DFT results

## monoclinic MoSi₄Ti(100) slab (C2/m, No. 12), 13.5 Å slab
PBEsol+DMFT results
maximum dynamically screened moment of a d shell in the paramagnetic state: 0.124 μ_B
largest unscreened (instantaneous) d-shell local moment: 1.711 μ_B
quasiparticle mass renormalisation: 1.086

## monoclinic MnPtSe₄ (C2/m, No. 12), freestanding sheet, 1-layer
sX-LDA results
remark: not the ground state
highest spin magnetic moment among all atomic sites: 4.384 μ_B

## monoclinic Cu₂SSe₃SiZn(010) slab (Cm, No. 8), 3.8 Å slab
HSEsol results
CBM depth below vacuum: 3.24 eV

## rhombohedral Hf₂Te₆Ti (R3̄, No. 148)
HSE06+D3(BJ) results
remark: doubtful: it includes the strain energy of another functional's geometry
formation energy: -0.90 eV per atom

## rhombohedral Al₆C₃N₂ (R3̄m, No. 166), aluminum-site cobalt (CoAl) (next to 3 C), 1 in every 18 substituted
r²SCAN+rVV10 results
ΔE_sub: 2.85 eV

## tetragonal CsF₄Fe (P4/nmm, No. 129)
r²SCAN results
remark: not the ground state
highest spin magnetic moment among all atomic sites: 4.297 μ_B

## orthorhombic MgSnSr(010) slab (Pnma, No. 62), 9.7 Å slab
mBEEF results
valence band maximum below the vacuum level: 3.22 eV

## Ta2Nb2As3P5 (P1)
PET-OMat-S (machine-learned potential) results
atomic volume: 17.1 Å³/atom